Al7InN8 (space group Cm), Al monovacancy (V_{Al}), site at 0.09 0 0.67, multiplicity 2, Wyckoff letter a by HSE06 => no-phonon line energy for electron trapping by the defect in charge state -2 1.97 eV, Franck-Condon shift d_FC for capture of an electron by a center of charge -2 0.73 eV, average phonon energy for electron capture in charge state -2 71 meV, lower bound on the HR factor for electron capture at charge -2 10.2, classical barrier height E_b for radiationless electron capture at defect charge -2 0.53 eV, luminescence peak if a centre of charge -2 captures an electron radiatively 1.25 eV
Nb13CuO33 (space group C2/m), neutral Cu monovacancy (V_{Cu}), μ_Cu at the Cu-rich limit by r2SCAN => E_form 0.23 eV
epsilon-indium monoselenide (0001) surface, terminated by Se over In, from the bulk band edges by HSE06 => E_vac − E_VBM 5.69 eV
zinc-blende GaP (space group F-43m), P vacancy by HSE06 (remark: v_P(-3) can rearrange into a lower defect; v_P can rearrange into a lower defect; a lower state of v_P(-3) may be missing) => defect magnetic moment μ in the q = -3 state 0 μ_B
InBiS2 (space group C2/c) by r2SCAN+rVV10 => volume per atom 25.0 Å^3/atom
diamond-cubic germanium (space group Fd-3m), Ga–B complex (Ga_{Ge}–B_{Ge}) by HSE06 => defect magnetic moment μ in the q = -2 state 0 μ_B
α-copper niobate (0 1 0) surface, terminated by a half-occupied layer of Cu over O, O, Nb, O, O, Nb, O, O, Cu and O by r2SCAN => onset of empty surface states below the bulk CB edge 0.76 eV, scalar surface stress ½ Tr f (positive if tensile) -2.7 N/m
Ti2O9P2 (space group P-1), Ti-site Nd (Nd_{Ti}), Wyckoff site 2i, x = 0.28, y = 0.77, z = 0.15 by r2SCAN with HSE06 band edges (remark: further charges may be stable) => luminescence band width at 300 K for capture of an electron by the defect with charge 0 0.83 eV
MoRb2O2F4 (space group Ama2), Mo-site vanadium by r2SCAN with HSE06 band edges => number of unpaired electrons in the +1 charge state 0.00, number of unpaired electrons in the 0 charge state 1, number of unpaired electrons in the -1 charge state 0.00
CaV2O6 (calcium metavanadate) (space group C2/m), vanadium-site Mo (Mo_{V}) by r2SCAN with HSE06 band edges => trap level E_t − E_v (+/0) 3.32 eV, trap depth E_c − E_t (+/0) 1.18 eV
Ti2PtBa4O10 (0 0 1) surface (space group Cmce), terminated by a half-occupied layer of O over TiO2 by r2SCAN => surface energy 0.85 J m-2
β-AlGaO3, Ga-site Cr (Cr_{Ga}) by r2SCAN with HSE06 band edges => ZPL for capture of a valence-band hole (initial charge state 0) 2.84 eV, relaxation energy E_rel (hole capture, initial charge 0) 1.26 eV, average vibrational quantum for hole capture by a center of charge 0 76 meV, lower bound on the HR factor for hole capture at charge 0 16.6, classical hole capture barrier (q = 0) 0.49 eV, free-to-bound emission peak (radiative hole capture, initial q = 0) 1.58 eV
Ba2CrO4 (space group Pnma), (101) surface, ending in 2 O over Ba by r2SCAN+U => outward displacement of the outermost O atoms relative to the slab centre -0.20 Å
clinoenstatite (magnesium metasilicate), O-site Cl (Cl_{O}), Wyckoff 4e, x = 0.13, y = 0.02, z = 0.74 by r2SCAN with HSE06 band edges => ZPL for capture of a valence-band hole (initial charge state 0) 5.35 eV, relaxation energy E_rel (hole capture, initial charge 0) 2.33 eV, average vibrational quantum for hole capture by a center of charge 0 73 meV, lower bound on the HR factor for hole capture at charge 0 32.2, classical hole capture barrier (q = 0) 0.98 eV, free-to-bound emission peak (radiative hole capture, initial q = 0) 3.02 eV
Cu5CsSe3 (0 0 1) surface (space group Pmma), terminated by Cs over 2 Se, from the bulk band edges by r2SCAN => E_vac − E_VBM 2.12 eV
ZnNi2Ba2 (space group R-3m) by r2SCAN+rVV10 => single-layer strain on separation from the parent crystal 0.7 %, center-to-center distance between adjacent layers in the bulk 9.14 Å, minimum interatomic separation between neighbouring layers 4.06 Å